Simulation summary

## S substituting for Co at the Σ5 (310)[001] symmetric tilt grain boundary in fluorite CoSi2, one solute atom per 0.89 nm²
DFT-r2SCAN results
remark: not checked against measurements; a lower, rearranged form isn't counted
segregation energy at the most stable site, relative to a substitutional site in bulk CoSi2 (negative = favorable segregation): -0.38 eV